Computed values

- orthorhombic CuFrPuTe3 [#63]: r2SCAN+rVV10 Fr-site Vzz 11.9 ×10²¹ V/m², asymmetry parameter of the electric field gradient at Fr 0.70, Cu-site Vzz -0.127 ×10²¹ V/m², asymmetry parameter of the electric field gradient at Cu 0.72, Cu quadrupolar coupling magnitude 0.675 MHz, highest ν_NQR(Cu) 0.366 MHz
- orthorhombic C2ReU [#62]: DFT (r2SCAN) Re-site Vzz 22.9 ×10²¹ V/m², asymmetry parameter of the electric field gradient at Re 0.61, Re quadrupolar coupling magnitude 1073 MHz, highest ν_NQR(Re) 303 MHz
- K2MnBr6 [P21/c]: r2SCAN+U+rVV10 K-site Vzz 0.78 ×10²¹ V/m², asymmetry parameter of the electric field gradient at K 0.20, K quadrupolar coupling magnitude 1.14 MHz, highest ν_NQR(K) 0.572 MHz, Mn-site Vzz 0.23 ×10²¹ V/m², asymmetry parameter of the electric field gradient at Mn 0.10
- monticellite (CaMgO4Si) [#62]: DFT (r2SCAN) Ca-site Vzz 3.02 ×10²¹ V/m², asymmetry parameter of the electric field gradient at Ca 0.08, Ca quadrupolar coupling magnitude 2.98 MHz, highest ν_NQR(Ca) 0.639 MHz, Mg-site Vzz -1.36 ×10²¹ V/m², asymmetry parameter of the electric field gradient at Mg 0.45